First-principles data

* COTi4 (I4_1md): r²SCAN E_f -1.38 eV/atom
* SrSnS3 (Pnma): r²SCAN E_f -1.29 eV/atom